Computed values

With DD-PBE0 on HSE06 geometries, we obtain for a F substitutional on O (FO) in baddeleyite (zirconium(IV) oxide) (0 charge state, spin-1/2, at the O site with 3 Zr neighbors at an average distance of 2.09 Å, near-C1 symmetry) a summed spin population Σρ(F) of 0.01 electrons, a summed spin population Σρ(O) of 0.30 electrons and a summed spin population Σρ(Zr) of 0.69 electrons.
Calculations on a F substitutional on O (FO) in hexagonal germanium(IV) oxide (charge state 0, total spin 1/2, approximate point group C1) with r2SCAN on HSE06 geometries (remark: this charge is never the stable one) yield a summed spin population Σρ(F) of 0.10 electrons, a summed spin population Σρ(Ge) of 0.50 electrons and a summed spin population Σρ(O) of 0.40 electrons.
With hybrid DFT (HSE06), we obtain for F on O's site next to interstitial H in monoclinic HfO2 (P21/c) (charge -1, spin 1/2, on the O site with 3 Hf at a mean 2.08 Å, about C1 symmetry) (remark: this charge is never the stable one) a summed spin population Σρ(F) of 0.01 electrons, a summed spin population Σρ(H) of 0.00 electrons, a summed spin population Σρ(Hf) of 0.63 electrons and a summed spin population Σρ(O) of 0.36 electrons.
Calculations on the P-F pair (PSi–FO) in quartz (silicon(IV) oxide) (P3221) (charge state +1, total spin 1/2, approximate point group C1) with hybrid DFT (HSE06) (remark: this charge is never the stable one) yield a summed spin population Σρ(F) of 0.00 electrons, a summed spin population Σρ(O) of 0.42 electrons, a summed spin population Σρ(P) of 0.57 electrons and a summed spin population Σρ(Si) of 0.01 electrons.
Calculations on the H-F pair (H_i–F_i) in indium gallium zinc oxide (InGaZnO4) (P2/m) (row-wise ordering of Ga and Zn, pseudo-C1 defect with charge q = +1 and electron spin S = 1/2) with hybrid DFT (HSE06) (remark: a lower, rearranged state exists) yield a summed spin population Σρ(F) of 0.01 electrons, a summed spin population Σρ(Ga) of -0.02 electrons, a summed spin population Σρ(H) of 0.00 electrons, a summed spin population Σρ(In) of 0.00 electrons, a summed spin population Σρ(O) of 1.00 electrons and a summed spin population Σρ(Zn) of 0.01 electrons.
Calculations on a F substitutional on O (FO) in hafnium zirconate (HfZrO4) (Pc) (polar orthorhombic phase, alternating Hf/Zr (001) layers, charge state 0, S = 1/2, O site coordinated by 1 Hf and 2 Zr (average distance 2.11 Å), approximately C1 symmetry) with PBEsol on HSE06 geometries yield a summed spin population Σρ(F) of 0.01 electrons, a summed spin population Σρ(Hf) of 0.15 electrons, a summed spin population Σρ(O) of 0.30 electrons and a summed spin population Σρ(Zr) of 0.54 electrons.
With PBEsol on HSE06 geometries, we obtain for the F-N pair (F_i–N_O) in bixbyite diindium trioxide (Ia-3) (charge state -1, total spin 1/2, approximate point group C1) (remark: a lower, rearranged state exists) a summed spin population Σρ(F) of 0.00 electrons, a summed spin population Σρ(In) of 0.00 electrons, a summed spin population Σρ(N) of 0.75 electrons and a summed spin population Σρ(O) of 0.25 electrons.
With r2SCAN on HSE06 geometries, we obtain for F on O's site next to a vacancy of Zn in wurtzite ZnO (P63mc) (charge +1, spin 1, about Cs symmetry) a summed spin population Σρ(F) of 0.00 electrons, a summed spin population Σρ(O) of 1.82 electrons and a summed spin population Σρ(Zn) of 0.18 electrons.
With DD-PBE0 on HSE06 geometries, we obtain for the vacancy-F pair (VSi–FO) in sinoite (disilicon dinitride oxide) (charge state -2, total spin 1/2, approximate point group C1) a summed spin population Σρ(F) of 0.00 electrons, a summed spin population Σρ(N) of 0.97 electrons, a summed spin population Σρ(O) of 0.00 electrons and a summed spin population Σρ(Si) of 0.03 electrons.
Calculations on the F-vacancy pair (F_i–V_Ge) in zinc-blende SiGe (F-43m) (ordered alloy, defect charge -1, spin state S = 1, approximate point group Cs) with hybrid DFT (HSE06) yield a summed spin population Σρ(F) of 0.05 electrons, a summed spin population Σρ(Ge) of 1.31 electrons and a summed spin population Σρ(Si) of 0.63 electrons.
With DD-PBE0 on HSE06 geometries, we obtain for interstitial F next to interstitial O in diamond cubic Si (Fd-3m) (charge 0, spin 1/2, about Cs symmetry) (remark: this charge is never the stable one) a summed spin population Σρ(F) of 0.03 electrons, a summed spin population Σρ(O) of 0.01 electrons and a summed spin population Σρ(Si) of 0.97 electrons.
Calculations on a F substitutional on O (FO) in zircon-type hafnium(IV) silicate (Q = 0, S = 1/2, point group ~Cs) with hybrid DFT (HSE06) (remark: this charge is never the stable one) yield a summed spin population Σρ(F) of 0.00 electrons, a summed spin population Σρ(Hf) of 0.04 electrons, a summed spin population Σρ(O) of 0.41 electrons and a summed spin population Σρ(Si) of 0.55 electrons.
With r2SCAN on HSE06 geometries, we obtain for F on O's site next to a vacancy of Ga in β-Ga2O3 (C2/m) (charge +1, spin 3/2, on the Ga site with 4 O at a mean 1.84 Å and the O site with 3 Ga at a mean 1.91 Å, about Cs symmetry) (remark: the ground state is unsure) a summed spin population Σρ(F) of 0.00 electrons, a summed spin population Σρ(Ga) of -0.06 electrons and a summed spin population Σρ(O) of 3.06 electrons.
Calculations on F on O's site in rutile TiO2 (P42/mnm) (charge 0, spin 1/2, about Cs symmetry) with DD-PBE0 on HSE06 geometries yield a summed spin population Σρ(F) of 0.01 electrons, a summed spin population Σρ(O) of 0.03 electrons and a summed spin population Σρ(Ti) of 0.95 electrons.